Simulation summary

atomic oxygen on the aluminum-terminated (001) facet of the CuAl2 θ phase (one adatom per cell), slab supercell with a 144 Å² surface area per side by PBEsol + Boltzmann transport (remark: the same calculation in r2SCAN missed its lab check on pure metals) -> diffuse scattering fraction 1 - p (0 for specular scattering) 0.326, slope of film resistivity versus inverse thickness per surface, thick-film limit 6.19 μΩ cm nm, cross section for diffuse scattering per defect 22.1 Å², surface-defect resistivity increase times thickness, referred to the clean surface, per 1 nm⁻² of defects 4.20 μΩ cm nm
fcc Cu(110) roughened by a compact island of about half a monolayer of its own atoms, slab supercell with a 108 Å² surface area per side by r²SCAN + Boltzmann transport (remark: this method missed its lab check) -> diffuse scattering fraction 1 - p (0 for specular scattering) 0.329, dρ/d(1/t) per surface in the thick-film limit, averaged over transport directions 4.33 μΩ cm nm, (ρ − ρ_bulk)·d per surface of a thick film, current parallel to [1-10] 3.03 μΩ cm nm, (ρ − ρ_bulk)·d per surface of a thick film, current parallel to [001] 5.63 μΩ cm nm
Al-terminated CsCl-type RuAl(100) roughened by 0.5 monolayer of its own atoms on random lattice sites, configurational average (2 samples), supercell area A = 142 Å² by r²SCAN + Boltzmann transport (remark: this method missed its lab check on pure metals; a wider cell would probably scatter more) -> diffuse scattering fraction 1 - p (0 for specular scattering) 0.460, slope of film resistivity versus inverse thickness per surface, thick-film limit 3.84 μΩ cm nm
D019 Al3Y(0001) with a flat, clean surface, slab supercell with a 137 Å² surface area per side by PBEsol + Boltzmann transport (remark: the same calculation in r2SCAN missed its lab check on pure metals) -> diffuse scattering fraction 1 - p (0 for specular scattering) 0.335, slope of film resistivity versus inverse thickness per surface, thick-film limit 20.40 μΩ cm nm, diffuse scattering fraction 1 - p before relaxation (0 for specular scattering) 0.331, resistivity increase due to surface scattering times film thickness, per surface, for thick films with specularity set to zero 60.94 μΩ cm nm
Si-terminated C54 TiSi2(010) with a flat, clean surface, cut with its top layer 0.72 Å above the next (Ti) layer, 163 Å² surface cell, with a the shortest axis and c the longest by r²SCAN + Boltzmann transport (remark: this method missed its lab check on pure metals; the bare face reconstructs in this cell) -> diffuse scattering fraction 1 - p (0 for specular scattering) 0.432, dρ/d(1/t) per surface in the thick-film limit, averaged over transport directions 8.36 μΩ cm nm, (ρ − ρ_bulk)·d per surface of a thick film, current parallel to [100] 4.61 μΩ cm nm, (ρ − ρ_bulk)·d per surface of a thick film, current parallel to [001] 12.22 μΩ cm nm, diffuse scattering fraction 1 - p before relaxation (0 for specular scattering) 0.172, resistivity increase due to surface scattering times film thickness, per surface, for thick films with specularity set to zero 19.35 μΩ cm nm
fcc Cu(110) with a thin Ru capping layer prepared by melt-quenching, 30 atoms/nm² layer, averaged over 2 samples, 108 Å² surface cell by r²SCAN + Boltzmann transport (remark: this method missed its lab check; a learned potential made the layer; so thin a layer can crystallize, which makes the result depend on the cell) -> diffuse scattering fraction 1 - p (0 for specular scattering) 0.820, dρ/d(1/t) per surface in the thick-film limit, averaged over transport directions 10.79 μΩ cm nm, (ρ − ρ_bulk)·d per surface of a thick film, current parallel to [1-10] 10.59 μΩ cm nm, (ρ − ρ_bulk)·d per surface of a thick film, current parallel to [001] 10.98 μΩ cm nm
bcc W(110) with one adsorbed Ti atom per cell, 114 Å² surface cell by PBEsol + Boltzmann transport (remark: the same calculation in r2SCAN missed its lab check; a lower electronic state was found but not used) -> diffuse scattering fraction 1 - p (0 for specular scattering) 0.403, dρ/d(1/t) per surface in the thick-film limit, averaged over transport directions 5.41 μΩ cm nm, (ρ − ρ_bulk)·d per surface of a thick film, current parallel to [001] 6.39 μΩ cm nm, (ρ − ρ_bulk)·d per surface of a thick film, current parallel to [1-10] 4.42 μΩ cm nm, cross section for diffuse scattering per defect 39.0 Å², surface-defect resistivity increase times thickness, referred to the clean surface, per 1 nm⁻² of defects 5.23 μΩ cm nm
fluorite AuAl2(110) with 7.8 O atoms per nm², deposited at random and annealed, mean of 2 samples, 153 Å² surface cell by PBEsol + SOC + Boltzmann transport (remark: the same calculation in r2SCAN missed its lab check on pure metals; the bare face reconstructs in this cell) -> diffuse scattering fraction 1 - p (0 for specular scattering) 0.856, dρ/d(1/t) per surface in the thick-film limit, averaged over transport directions 17.07 μΩ cm nm, (ρ − ρ_bulk)·d per surface of a thick film, current parallel to [1-10] 19.67 μΩ cm nm, (ρ − ρ_bulk)·d per surface of a thick film, current parallel to [001] 14.45 μΩ cm nm
Si-terminated fluorite CoSi2(111) with 8.2 C atoms per nm², deposited at random and annealed, mean of 2 samples, cut with its top layer 0.77 Å above the next (Co) layer, 147 Å² surface cell by LAK + Boltzmann transport (remark: the same calculation in r2SCAN missed its lab check on pure metals) -> diffuse scattering fraction 1 - p (0 for specular scattering) 0.792, slope of film resistivity versus inverse thickness per surface, thick-film limit 15.08 μΩ cm nm
RuSi(110) (CsCl type) + 0.5 ML self-adatoms (random lattice sites), configurational average (2 samples), supercell area A = 96 Å² by r²SCAN + Boltzmann transport (remark: this method missed its lab check on pure metals; a wider cell would probably scatter more) -> diffuse scattering fraction 1 - p (0 for specular scattering) 0.569, dρ/d(1/t) per surface in the thick-film limit, averaged over transport directions 18.67 μΩ cm nm, (ρ − ρ_bulk)·d per surface of a thick film, current parallel to [001] 16.68 μΩ cm nm, (ρ − ρ_bulk)·d per surface of a thick film, current parallel to [1-10] 20.72 μΩ cm nm
hexagonal close-packed ruthenium (0001) with a thin melt-quenched SiC cap layer, 43 atoms/nm² layer, averaged over 2 samples, 101 Å² surface cell by LAK + Boltzmann transport (remark: the same calculation in r2SCAN missed its lab check; a learned potential made the layer) -> diffuse scattering fraction 1 - p (0 for specular scattering) 0.611, slope of film resistivity versus inverse thickness per surface, thick-film limit 4.38 μΩ cm nm
MnP-structured RhSi(010) dosed with 15.6 O atoms per nm² at random positions and annealed, configurational average (2 samples), supercell area A = 142 Å² by r²SCAN + Boltzmann transport (remark: this method missed its lab check on pure metals) -> diffuse scattering fraction 1 - p (0 for specular scattering) 0.917, dρ/d(1/t) per surface in the thick-film limit, averaged over transport directions 182.58 μΩ cm nm, (ρ − ρ_bulk)·d per surface of a thick film, current parallel to [100] 321.16 μΩ cm nm, (ρ − ρ_bulk)·d per surface of a thick film, current parallel to [001] 45.54 μΩ cm nm
fcc Rh(111) with one adsorbed Rh atom per cell, slab supercell with a 100 Å² surface area per side by LAK + Boltzmann transport (remark: the same calculation in r2SCAN missed its lab check) -> diffuse scattering fraction 1 - p (0 for specular scattering) 0.834, slope of film resistivity versus inverse thickness per surface, thick-film limit 4.32 μΩ cm nm, cross section for diffuse scattering per defect 18.0 Å², surface-defect resistivity increase times thickness, referred to the clean surface, per 1 nm⁻² of defects 0.93 μΩ cm nm
CsCl-type OsAl(110) with one adsorbed Cl atom per cell, 102 Å² surface cell by LAK + Boltzmann transport (remark: the same calculation in r2SCAN missed its lab check on pure metals; the bare face reconstructs in this cell) -> diffuse scattering fraction 1 - p (0 for specular scattering) 0.673, dρ/d(1/t) per surface in the thick-film limit, averaged over transport directions 7.46 μΩ cm nm, (ρ − ρ_bulk)·d per surface of a thick film, current parallel to [001] 3.64 μΩ cm nm, (ρ − ρ_bulk)·d per surface of a thick film, current parallel to [1-10] 11.28 μΩ cm nm, cross section for diffuse scattering per defect 11.9 Å², surface-defect resistivity increase times thickness, referred to the clean surface, per 1 nm⁻² of defects 1.32 μΩ cm nm
bcc Mo(110) after random deposition of 8.0 H atoms/nm² and subsequent annealing, configurational average (2 samples), supercell area A = 112 Å² by r²SCAN + Boltzmann transport (remark: this method missed its lab check) -> diffuse scattering fraction 1 - p (0 for specular scattering) 0.344, dρ/d(1/t) per surface in the thick-film limit, averaged over transport directions 3.63 μΩ cm nm, (ρ − ρ_bulk)·d per surface of a thick film, current parallel to [001] 3.54 μΩ cm nm, (ρ − ρ_bulk)·d per surface of a thick film, current parallel to [1-10] 3.72 μΩ cm nm
Mo-terminated A15 Mo3Si(110) with a flat, clean surface, cut with its top layer 0.86 Å above the next (Mo) layer, termination variant 1, primitive surface cell by r²SCAN + Boltzmann transport (remark: this method missed its lab check on pure metals) -> diffuse scattering fraction 1 - p (0 for specular scattering) 0.333, dρ/d(1/t) per surface in the thick-film limit, averaged over transport directions 5.70 μΩ cm nm, (ρ − ρ_bulk)·d per surface of a thick film, current parallel to [001] 2.62 μΩ cm nm, (ρ − ρ_bulk)·d per surface of a thick film, current parallel to [1-10] 8.78 μΩ cm nm, diffuse scattering fraction 1 - p before relaxation (0 for specular scattering) 0.373, resistivity increase due to surface scattering times film thickness, per surface, for thick films with specularity set to zero 17.12 μΩ cm nm
MnP-structured PtSi(010) dosed with 15.0 O atoms per nm² at random positions and annealed, configurational average (2 samples), supercell area A = 134 Å² by PBEsol + Boltzmann transport (remark: the same calculation in r2SCAN missed its lab check on pure metals) -> diffuse scattering fraction 1 - p (0 for specular scattering) 0.754, dρ/d(1/t) per surface in the thick-film limit, averaged over transport directions 22.58 μΩ cm nm, (ρ − ρ_bulk)·d per surface of a thick film, current parallel to [100] 21.35 μΩ cm nm, (ρ − ρ_bulk)·d per surface of a thick film, current parallel to [001] 23.79 μΩ cm nm
one hydrogen atom per cell adsorbed on Os2Al3-type Ru2Al3(110), slab supercell with a 155 Å² surface area per side by r²SCAN + Boltzmann transport (remark: this method missed its lab check on pure metals) -> diffuse scattering fraction 1 - p (0 for specular scattering) 0.560, dρ/d(1/t) per surface in the thick-film limit, averaged over transport directions 28.55 μΩ cm nm, (ρ − ρ_bulk)·d per surface of a thick film, current parallel to [1-10] 19.68 μΩ cm nm, (ρ − ρ_bulk)·d per surface of a thick film, current parallel to [001] 37.41 μΩ cm nm, cross section for diffuse scattering per defect 22.0 Å², surface-defect resistivity increase times thickness, referred to the clean surface, per 1 nm⁻² of defects 11.22 μΩ cm nm
hcp Ru(10-10) roughened by a two-layer-high mound of about one monolayer of its own atoms, cut with its top layer 0.78 Å above the next, 92 Å² surface cell by LAK + Boltzmann transport (remark: the same calculation in r2SCAN missed its lab check) -> diffuse scattering fraction 1 - p (0 for specular scattering) 0.842, dρ/d(1/t) per surface in the thick-film limit, averaged over transport directions 5.69 μΩ cm nm, (ρ − ρ_bulk)·d per surface of a thick film, current parallel to [1-210] 7.78 μΩ cm nm, (ρ − ρ_bulk)·d per surface of a thick film, current parallel to [0001] 3.62 μΩ cm nm
Ti-terminated L10 TiAl(110) with a flat, clean surface, minimal surface repeat unit by r²SCAN + Boltzmann transport (remark: this method missed its lab check on pure metals; a lower electronic state was found but not used) -> diffuse scattering fraction 1 - p (0 for specular scattering) 0.080, dρ/d(1/t) per surface in the thick-film limit, averaged over transport directions 1.32 μΩ cm nm, (ρ − ρ_bulk)·d per surface of a thick film, current parallel to [1-10] 1.60 μΩ cm nm, (ρ − ρ_bulk)·d per surface of a thick film, current parallel to [001] 1.04 μΩ cm nm, diffuse scattering fraction 1 - p before relaxation (0 for specular scattering) 0.087, resistivity increase due to surface scattering times film thickness, per surface, for thick films with specularity set to zero 16.43 μΩ cm nm
Si-terminated CaF2-type NiSi2(111) with a single H atom adsorbed per surface supercell, termination with the outermost layer 0.78 Å above the (Ni) layer beneath it, 151 Å² surface supercell by LAK + Boltzmann transport (remark: the same calculation in r2SCAN missed its lab check on pure metals) -> diffuse scattering fraction 1 - p (0 for specular scattering) 0.525, slope of film resistivity versus inverse thickness per surface, thick-film limit 16.46 μΩ cm nm, cross section for diffuse scattering per defect 2.3 Å², surface-defect resistivity increase times thickness, referred to the clean surface, per 1 nm⁻² of defects 0.71 μΩ cm nm
Al/Cu-terminated C2/m CuAl(100) with a flat, clean surface, primitive surface cell, cell with β = 125° by PBEsol + Boltzmann transport (remark: the same calculation in r2SCAN missed its lab check on pure metals) -> diffuse scattering fraction 1 - p (0 for specular scattering) 0.300, dρ/d(1/t) per surface in the thick-film limit, averaged over transport directions 6.03 μΩ cm nm, (ρ − ρ_bulk)·d per surface of a thick film, current parallel to [010] 4.68 μΩ cm nm, (ρ − ρ_bulk)·d per surface of a thick film, current parallel to [001] 7.37 μΩ cm nm, diffuse scattering fraction 1 - p before relaxation (0 for specular scattering) 0.268, resistivity increase due to surface scattering times film thickness, per surface, for thick films with specularity set to zero 20.13 μΩ cm nm
atomic oxygen adsorbed on L12-structured Al3Lu(111) at one atom per cell, slab supercell with a 120 Å² surface area per side by PBEsol + Boltzmann transport (remark: the same calculation in r2SCAN missed its lab check on pure metals) -> diffuse scattering fraction 1 - p (0 for specular scattering) 0.712, slope of film resistivity versus inverse thickness per surface, thick-film limit 15.10 μΩ cm nm, cross section for diffuse scattering per defect 10.7 Å², surface-defect resistivity increase times thickness, referred to the clean surface, per 1 nm⁻² of defects 2.27 μΩ cm nm
Al-terminated fluorite PtAl2(111) with a flat, clean surface, cut with its top layer 0.85 Å above the next (Pt) layer, primitive surface cell by r²SCAN + Boltzmann transport (remark: this method missed its lab check on pure metals) -> diffuse scattering fraction 1 - p (0 for specular scattering) 0.710, slope of film resistivity versus inverse thickness per surface, thick-film limit 11.10 μΩ cm nm, diffuse scattering fraction 1 - p before relaxation (0 for specular scattering) 0.714, resistivity increase due to surface scattering times film thickness, per surface, for thick films with specularity set to zero 15.65 μΩ cm nm
D513 Ni2Al3(11-20) roughened by a half-monolayer strip of its own atoms between two straight steps, distance between step edges ≈ 13.9 Å, surface repeat unit of 135 Å² by LAK + Boltzmann transport (remark: the same calculation in r2SCAN missed its lab check on pure metals) -> diffuse scattering fraction 1 - p (0 for specular scattering) 0.345, dρ/d(1/t) per surface in the thick-film limit, averaged over transport directions 10.89 μΩ cm nm, per-surface coefficient of the 1/thickness term in thick-film resistivity along [0001], parallel to the step edges 6.73 μΩ cm nm, thickness times the resistivity added by one surface of a thick film, for current crossing the steps along [1-100] 15.00 μΩ cm nm
CsCl-structured ScAl(110) dosed with 16.3 O atoms per nm² at random positions and annealed, configurational average (2 samples), supercell area A = 128 Å² by LAK + Boltzmann transport (remark: the same calculation in r2SCAN missed its lab check on pure metals; the bare face reconstructs in this cell) -> diffuse scattering fraction 1 - p (0 for specular scattering) 0.440, dρ/d(1/t) per surface in the thick-film limit, averaged over transport directions 16.91 μΩ cm nm, (ρ − ρ_bulk)·d per surface of a thick film, current parallel to [001] 16.53 μΩ cm nm, (ρ − ρ_bulk)·d per surface of a thick film, current parallel to [1-10] 17.28 μΩ cm nm
TaN/RuAl(110) interface with a thin melt-quenched TaN layer on CsCl-type RuAl, 44 atoms/nm² layer, averaged over 2 samples, 101 Å² surface cell by r²SCAN + Boltzmann transport (remark: this method missed its lab check on pure metals; a learned potential made the layer) -> diffuse scattering fraction 1 - p (0 for specular scattering) 0.651, dρ/d(1/t) per surface in the thick-film limit, averaged over transport directions 7.11 μΩ cm nm, (ρ − ρ_bulk)·d per surface of a thick film, current parallel to [001] 3.19 μΩ cm nm, (ρ − ρ_bulk)·d per surface of a thick film, current parallel to [1-10] 11.02 μΩ cm nm
fcc Cu(110) with a thin melt-quenched TiN overlayer, 44 atoms/nm² layer, averaged over 2 samples, 108 Å² surface cell by PBEsol + Boltzmann transport (remark: the same calculation in r2SCAN missed its lab check; a learned potential made the layer; so thin a layer can crystallize, which makes the result depend on the cell) -> diffuse scattering fraction 1 - p (0 for specular scattering) 0.887, dρ/d(1/t) per surface in the thick-film limit, averaged over transport directions 11.62 μΩ cm nm, (ρ − ρ_bulk)·d per surface of a thick film, current parallel to [1-10] 11.22 μΩ cm nm, (ρ − ρ_bulk)·d per surface of a thick film, current parallel to [001] 12.03 μΩ cm nm
MnP-structured NiSi(010) dosed with 7.9 O atoms per nm² at random positions and annealed, configurational average (2 samples), supercell area A = 114 Å² by PBEsol + Boltzmann transport (remark: the same calculation in r2SCAN missed its lab check on pure metals) -> diffuse scattering fraction 1 - p (0 for specular scattering) 0.803, dρ/d(1/t) per surface in the thick-film limit, averaged over transport directions 17.46 μΩ cm nm, (ρ − ρ_bulk)·d per surface of a thick film, current parallel to [100] 13.81 μΩ cm nm, (ρ − ρ_bulk)·d per surface of a thick film, current parallel to [001] 21.11 μΩ cm nm
CsCl-type RhAl(110) with 15.9 O atoms per nm², deposited at random and annealed, mean of 2 samples, 100 Å² surface cell by PBEsol + Boltzmann transport (remark: the same calculation in r2SCAN missed its lab check on pure metals; a wider cell would probably scatter more) -> diffuse scattering fraction 1 - p (0 for specular scattering) 0.443, dρ/d(1/t) per surface in the thick-film limit, averaged over transport directions 12.27 μΩ cm nm, (ρ − ρ_bulk)·d per surface of a thick film, current parallel to [001] 14.38 μΩ cm nm, (ρ − ρ_bulk)·d per surface of a thick film, current parallel to [1-10] 10.12 μΩ cm nm
Si-terminated fluorite NiSi2(111) under a thin melt-quenched TiN layer, coverage 44 atoms/nm², average of 2 configurations, as-cut spacing of 0.78 Å between the top substrate layer and the next (Ni) layer, 151 Å² surface cell by LAK + Boltzmann transport (remark: the same calculation in r2SCAN missed its lab check on pure metals; a learned potential made the layer; so thin a layer can crystallize, which makes the result depend on the cell) -> diffuse scattering fraction 1 - p (0 for specular scattering) 0.762, slope of film resistivity versus inverse thickness per surface, thick-film limit 23.88 μΩ cm nm
Si-terminated fluorite NiSi2(111) under a monolayer of hexagonal BN, termination with the outermost layer 0.78 Å above the (Ni) layer beneath it, 151 Å² surface supercell by PBEsol + Boltzmann transport (remark: the same calculation in r2SCAN missed its lab check on pure metals) -> diffuse scattering fraction 1 - p (0 for specular scattering) 0.498, slope of film resistivity versus inverse thickness per surface, thick-film limit 14.10 μΩ cm nm